clean Cu(111) vs. amorphous SiO₂ with 4.1 OH/nm², initial uptake of tetrakis(dimethylamido)molybdenum with no inhibitor, at 10 Pa precursor | transition-state theory on rev-vdW-DF2//r2SCAN+rVV10 (no better than guessing on published processes) (remark: this method missed its lab check on sticking probabilities; first steps on ideal surfaces, not a film's selectivity; one patch of a glass that a learned potential made; the slab has a lower form; this approach missed its lab check on selectivity; uptake on Cu(111) may be too high; uptake on SiO2 may be too high) | log10 of the uptake rate ratio of Cu(111) to SiO₂ at 150 °C -1.6 | log10 of the uptake rate ratio of Cu(111) to SiO₂ at 250 °C -2.8 | log10 of the uptake rate ratio of Cu(111) to SiO₂ at 350 °C -3.6